Formula, Space group, Case, Method, Remark, Result
"free-standing Hf₀.₅Zr₀.₅O₂ slab (parent phase: monoclinic P21/c, orientation: (101), cation layers: 8)", -, "alternating Hf and Zr planes, 2 H₂O adsorbed per 41 Å² cell on each surface", r2SCAN+rVV10, not checked against measurements; sensitive to the arrangement of H, "magnitude of the vacuum-level step across the film 0.01 eV; ΔIP vs. bare film (bulk VBM reference, mean of both surfaces) 0.88 eV"
Rh, Fm-3m, "cleavage through a sheet of interstitial B in the (111) plane, 4.0 B per nm² or 1 per 4 primitive cells of the plane, neutral cell, cut between atomic planes 2.19 Å apart, with B on the relaxed surface after cleaving", r²SCAN, r2SCAN probably overstates the clean faces' magnetism, WF (of the face with B) 5.48 eV
Si2N2O, Cmc21, "Cr on Si's site, charge -2, spin 2, about C1 symmetry, nucleus: Cr with 1 O at 1.90 Å and 3 N at 1.97 to 2.10 Å, part of the defect and with the most spin", DD-PBE0 on HSE06 geometries, -, atomic spin population (Voronoi partitioning) 3.633 electrons
gas-phase ion-pair formation e⁻ + Sb(OH)(OiPr)2 → Sb(OiPr)2⁺ + OH⁻ + e⁻, -, -, ωB97M-V//ωB97X-D3(BJ), not checked against measurements, thermochemical threshold at 0 K 8.84 eV
SiC, P63mc, "S on C's site at the C core of the basal 90° Shockley partial, 4H polytype, Burgers vector 1/3⟨1-100⟩, line along ⟨11-20⟩, glide plane (0001), core structure: glide set, with the single-period reconstruction, one defect per 12.3 Å of line", HSE06 on r2SCAN geometries, not checked against measurements, "stable q (core site, EF − EV = Eg/2) 1 e; most stable charge state in the bulk with the Fermi level at mid-gap 2 e; +2/+1 charge-state transition energy at the dislocation core, referenced to the bulk valence band edge 0.95 eV; +1/0 charge-state transition energy at the dislocation core, referenced to the bulk valence band edge 1.86 eV; +2/+1 charge-state transition energy in the bulk crystal, away from the dislocation, referenced to the bulk valence band edge 2.59 eV; +1/0 charge-state transition energy in the bulk crystal, away from the dislocation, referenced to the bulk valence band edge 2.80 eV"
"β-Si₃N₄(0001) (NH₂: 6.0 nm⁻², NH: 6.0 nm⁻²)", -, "band of the rock of NH2 bonded to Si (the highest in wavenumber of 3 such; one mode per cell) at the reacting site after the step N-H* + Hf(NEtMe)4 → N-Hf(NEtMe)3* + HNEtMe, simulation cell of 1.5 nm²", PBEsol, not checked against measurements; the product may have lower forms, IIR per cell (E ⊥ surface) 1.9 km/mol
"rearranged form of amorphous HfO2 with F, then modified (added HF: 5.0 per nm²)", -, "recoil ejection of HF from the surface, COM kick to HF along the outward normal, 1 F-Hf bond to slab, group's F at depth 2.49 Å from topmost atom, A_cell = 1.19 nm², T = 0 K", r²SCAN, a learned potential made the glass, F–Hf internuclear separation for the bond holding it to the surface before the recoil is applied 2.34 Å; length of the group's internal F-H bond before the kick 1.03 Å; net Bader charge on the group before the kick -0.04 e; pre-recoil Bader charge QB of the F that receives the kick -0.83 e; average Bader charge on the bonded Hf neighbours prior to recoil 2.64 e
amorphous Ta2O5 with 4.7 OH per nm², -, "Cl atom (in Cl3Ti; bonded to Ti; accepting an H bond from O; one of 3 alike) of the adsorbed product of the step O-H* + TiCl4 → O-TiCl3* + HCl, coverage 0.79 per nm²", r2SCAN+rVV10, "one small patch, and a learned potential made the glass; the surface is metastable, as it has a lower form; the product may have lower forms", bonded Cl–Ti distance 2.28 Å; H···acceptor distance of the hydrogen bond accepted from O 2.20 Å; vertical distance above the highest heavy atom of the adsorbate-free surface -0.1 Å
amorphous 2:1:2 indium-gallium-zinc oxide, -, "Ga atom (bonded to 4 O; 3.26 Å from the defect) at an O vacancy holding one H (charge -1; as H on metal; the missing O was bonded to 3 In and 1 Zn; nearest metals In at 1.8 Å, In at 2.2 Å, Zn at 2.2 Å, In at 2.3 Å and Zn at 3.7 Å)", r²SCAN, "not checked against measurements; a learned potential made the glass; it may ionize in a larger cell; metals trap two of the electrons, and in HSE06 such forms are almost never as stable as charge +1; without the cell's charged background, about 0.2 eV higher per unit of positive charge; with the core hole its sign may differ", "Ga 1s XPS binding energy shift (initial-state approximation) referenced to the mean of all Ga sites in the defect-free film -0.11 eV; initial-state contribution to the Ga 1s binding energy shift, referenced to the same atom with no defect present -0.19 eV"
O vacancy with added 2 H near the interface of SiO2 on Si(001) (model 3), -, 5.6 angstroms inside the SiO₂ (amorphous) from interface 1, HISS, one site in one model; one charge is only metastable; the passivant doesn't stay bonded at the defect; includes a wider rearrangement of the stack; its rebonding leaves an atom further out short of a bond; the defect moves or rebonds away from this site; its depth differs with its charge; the same calculation in HSE06 missed its lab check, +3/+2 CTL with respect to the VBM of Si -3.02 eV
lithium aluminide, "Fd3̄m, no. 227", "carbon–vacancy defect pair (Cᵢ–V_Li), in a hole beside the vacant site", PBEsol, not checked against measurements; may depend on the cell's size, formation energy relative to that of another arrangement of the same pair -0.21 eV
La₂Si₂O₇ (amorphous), -, "reaction La-O + H2 → La-H + H-O of one molecule with one La-O bond, one site selected for a low-lying transition state and product, d(La–O) = 2.36 Å, ∠La–O–La = 109° and 110° involving this bond, attacked La with 7 O neighbors, leaving O with 3 La", rev-vdW-DF2 on r2SCAN+rVV10 geometries, "barely checked against measurements; a learned potential made the glass; probably about 0.2 eV too low, to judge by coupled cluster on molecules; the search is unsure in glasses with a metal; includes the molecule's move from another atom, where it may react more easily; the attacked bond doesn't fully break", activation energy relative to the molecule's lowest-energy state next to the bond 0.34 eV
ordered Mg₀.₇₅Cd₀.₂₅Te, "P4̄3m, no. 215", "interstitial molybdenum atom (Moᵢ), atomically ordered alloy", HSE06, a lower state may be missing; this method missed its lab check on levels, ZPL energy for electron capture by the +2 charge state 1.87 eV; relaxation energy for electron capture in charge state +2 0.77 eV; emission peak energy for radiative electron capture in charge state +2 1.10 eV; emission bandwidth at 300 K for electron capture by a center of charge +2 0.47 eV
amorphous HfO2 on amorphous In3GaZn2O8, -, "O atom (bonded to 1 H at 0.97 Å, 1 Ga at 1.90 Å and 1 In at 2.21 Å; bonded to the added H; 6.3 Å into the amorphous In3GaZn2O8 from the interface) at W on In's site with added H (charge +4; 4.5 Å into the amorphous In3GaZn2O8 from the interface) in a stack", r2SCAN ΔSCF on HSE06 geometries, atoms' shifts narrowly missed their lab check; one small model of the interface; includes a wider rearrangement of the stack, O 1s CLS vs. the same atom with the defect absent 2.82 eV
α-alumina, "R3̄c, no. 167", "silicon–yttrium defect pair (Si_Al–Y_Al), charge 0, spin 1/2, about C3 symmetry, nucleus: O with 4 Al at 1.86 to 2.00 Å, 4.91 Å from the atom with the most spin, mean of 3 alike", r2SCAN on HSE06 geometries, this charge is never the stable one; in a test radical the isotropic part was over 25% off the all-electron value, a_iso(¹⁷O) -3.62 MHz; electron–nuclear dipolar coupling constant T for ¹⁷O (A∥ = A_iso + 2T) -0.58 MHz
dissociation of adsorbed NiCl₂ into NiCl* and Cl* on Ni-terminated δ-Ni₂Si(100) (lattice parameters b < a < c) bearing 13.4 Si atoms per nm², -, A = 1.05 nm², harmonic transition-state theory on optB88-vdW//rev-vdW-DF2, the same calculation in rev-vdW-DF2 missed its lab check on clean surfaces' barriers; the surface itself rearranges; it may split as it lands; the saddle is mainly another motion than the bond's breaking, log10 k_fwd (s⁻¹) at 200 °C 10.8; log10 k_fwd (s⁻¹) at 300 °C 11.1; log10 k_fwd (s⁻¹) at 400 °C 11.3